Calculated properties

## amorphous-phase InGaZnO4, Zn atom (bonded to 5 O; to 4 O without the defect; 3.83 Å from the defect) at an O vacancy holding two H (charge 0; as two H on metals; the missing O was bonded to 1 Ga and 2 Zn; nearest metals Zn at 1.5 Å, Zn at 2.7 Å, Zn at 2.8 Å, Zn at 3.5 Å and Ga at 3.5 Å)
LAK on r2SCAN geometries results
remark: such values missed their lab check; a learned potential made the glass; the structure isn't a minimum in HSE06; includes a lasting rearrangement of the glass; the sign means little, as η is near 1
C_Q (e²qQ/h) of ⁶⁷Zn: -27.1 MHz